Computed values

Compound  Space group  Case  Method  Remark  Result
sodium bismuth selenide NaBiSe2  No. 166  neutral selenium-site vacancy (V_Se), under selenium-rich conditions  r²SCAN+rVV10  -  formation energy 2.4 eV
MnCo4Ge6  I-42m  -  r2SCAN  the magnetic order is undecided  largest atomic moment 4.27 μB; magnetisation 0.37 T; size of the spin polarisation at Fermi level 0.00 %; lead of parallel spins over the best other order 4 meV per magnetic atom
vanadium germanide V5Ge3  No. 140  (112) slab  r²SCAN+rVV10  -  surface energy 2.2 J/m2
Gd-Ni-Zn compound Gd2Ni2Zn  No. 71  -  r2SCAN  -  bulk modulus 91 GPa